Simulation summary

Task: estimate the PBEsol + Boltzmann transport with a constant mean free path result for LaPt₂Si₂ (P4/nmm, no. 129) (r²SCAN geometry) (remark: the same calculation in r2SCAN missed its lab check; the mean Hall coefficient's sign depends on the scattering that is assumed; so anisotropic that a polycrystal's value can lie far from the mean).
Answer: ordinary weak-field Hall coefficient at 295 K (negative if electron-like) (field along a) -1.50 ×10⁻¹⁰ m³/C, ordinary weak-field Hall coefficient at 295 K (negative if electron-like) (field along c) 0.972 ×10⁻¹⁰ m³/C and ordinary weak-field Hall coefficient at 295 K (negative if electron-like) (averaged over directions) -0.677 ×10⁻¹⁰ m³/C

Q: What does HSE06 give for C on O's site next to C on O's site in monoclinic HfO2 (P21/c) (charge +1, spin 1/2, on the O site with 3 Hf at a mean 2.08 Å and the O site with 3 Hf at a mean 2.08 Å, about C1 symmetry, nucleus: Hf with 6 O at 2.05 to 2.21 Å and 1 C at 2.36 Å, 2.36 Å from the atom with the most spin)?
A: The net spin on the atom (in its Voronoi cell) is 0.041 electrons, the net p spin on the atom (in its PAW sphere) is 0.001 electrons and the net d spin on the atom (in its PAW sphere) is 0.035 electrons.

Task: estimate the G₀W₀@r²SCAN + r²SCAN relaxation energies result for a F interstitial defect in diamond (C) (remark: a lower state may be missing; not converged with the cell's size; the host's gap may be too narrow; not checked against measurements).
Answer: transition level above valence band (0/-1) 5.37 eV

Q: What does r²SCAN+rVV10 give for a C atom (in CH3O; bonded to 3 H and O) of reacted HCHO (turned into CH3O (with H from the slab, on Si)) on H-terminated Si(100)-(2×1) (one H per dimer atom) (adsorption density 0.85 nm⁻²) (remark: other products may be lower)?
A: The shortest bond length C-H is 1.09 Å, the longest bond length C-H is 1.10 Å, the bond length C-O is 1.42 Å and the height above the adsorbate-free surface's top heavy atom is 1.9 Å.

Task: estimate the r²SCAN result for Cl substituting for Ti at the coincidence interface of C54 TiSi2(001) with bcc Ta(110) (solute areal density 1/(1.18 nm²), lattice-matched with 6:15 surface cells at a relative rotation of 10.7°, Ta lattice strained 1.6% and 0.2%, lattice parameters ordered a < b < c) (remark: not checked against measurements; an idealized interface, with no sites tried inside the Ta; the conductor would break within itself first).
Answer: free-surface segregation energy from a substitutional site in bulk TiSi2 (negative if bound) (solute on the Ta fracture surface) -7.67 eV

Task: estimate the r²SCAN+rVV10 + transition-state theory with a kT/h prefactor result for oxygen vacancy (V_O) close to the interface between amorphous HfO₂ and amorphous In₂O₃ (2.6 Å into the amorphous In2O3 from interface 2, total charge 0, reaction: the O vacancy + H2 → 2 H on its cations) (remark: one path at one site in one model; may include a change elsewhere in the stack; not checked against measurements).
Answer: log10 of the zero-point-corrected reverse rate per second (at 125 °C) -0.3 and log10 of the zero-point-corrected reverse rate per second (at 400 °C) 5.3

Q: What does r²SCAN give for AlN (wurtzite), Be content 8.33% and Si content 8.33% of cation sites (single-domain, fully relaxed Al₄₀Be₄Si₄N₄₈ supercell, one special quasi-random structure) (remark: not checked against measurements)?
A: The elastic constant C11 is 410 GPa, the elastic constant C12 is 136 GPa, the elastic constant C13 is 104 GPa, the elastic constant C33 is 377 GPa and the elastic constant C44 is 125 GPa.

Task: estimate the transition-state theory on HSE06-D3(BJ)//r²SCAN+rVV10 result for the reaction N-H* + Hf(NMe2)4 → N-Hf(NMe2)3* + HNMe2 (Hf(NMe2)4 = tetrakis(dimethylamido)hafnium) at a full inhibitor layer of HCOOH (bound by HCOOH + NH2* → CHO2* + NH3; 4.3 per nm²) on amorphous Si₃N₄ with surface densities of 4.3 NH₂ and 4.3 NH per nm² (at a gas pressure of 10 Pa, in a 1.16 nm² simulation cell) (remark: not checked against measurements; an unconfirmed saddle; its edge-sharing tetrahedra may be unusually reactive; one patch of a glass that a learned potential made; the slab has a lower form; with estimated vibrations).
Answer: Arrhenius activation energy of the reaction from the adsorbed state (250 °C) 0.67 eV, log10 of the rate constant of the reaction from the adsorbed state in s⁻¹ (250 °C) 6.6, log10 of the reverse rate constant in s⁻¹ (250 °C) 7.0 and log10 of the reaction probability per collision (250 °C) -5.4

Task: estimate the CCSD(T)//ωB97X-D3(BJ) result for the gas-phase dissociative ionization e⁻ + MeCpH → MeCp + H⁺ + 2 e⁻ (parent molecule: 1-methylcyclopentadiene).
Answer: thermochemical threshold energy at 0 K 17.05 eV

Task: estimate the RPBE ΔSCF on r²SCAN+rVV10 geometries result for a Si atom (in Cl3Si; bonded to 3 Cl, and to O of the surface) of reacted Si2Cl6 (split into Cl2Si (on Ir and O), Cl3OSi (with O from the slab, on Ir) and Cl (on Ir)) on 0.25 ML O(fcc)/Ir(111)-(2×2) (adsorption density 0.98 nm⁻²) (remark: its lab check passed, but had no case like this; other products may be lower).
Answer: core-level Si 2p3/2 binding energy (from the Fermi level, calibrated to one measured line) 102.91 eV

Task: estimate the r²SCAN result for an added V atom in a-WN (relaxation started from the biggest holes in the network, averaged over sites) (remark: not checked against measurements; a learned potential made the glass).
Answer: solution energy (against bulk V) -1.13 eV

Task: estimate the transition-state theory on RPBE//r²SCAN+rVV10 result for the reaction O-HfCl3* + H2O2 → O-HfCl2(OOH)* + HCl (co-reactant's ligand exchange; following O-H* + HfCl4 → O-HfCl3* + HCl; the grafted Hf is bonded to one O and one OH of the surface) on α-cristobalite SiO₂(101) with 4.9 single Si-OH groups per nm² (surface cell area 1.63 nm²) (remark: r2SCAN+rVV10 missed its lab check on barriers; the products lie above the transition state).
Answer: log10 of the rate of crossing the barrier in s⁻¹ (from the gas at 1 Torr, per free site, 100 °C) -4.8, log10 of the rate of crossing the barrier in s⁻¹ (from the gas at 1 Torr, per free site, 200 °C) -3.8, log10 of the rate of crossing the barrier in s⁻¹ (from the gas at 1 Torr, per free site, 300 °C) -3.1, log10 of the rate of crossing the barrier in s⁻¹ (from the gas at 1 Torr, per free site, 400 °C) -2.6, log10 of the rate constant of crossing the barrier in s⁻¹ (from the adsorbed state, 100 °C) 4.2 and log10 of the rate constant of crossing the barrier in s⁻¹ (from the adsorbed state, 200 °C) 5.8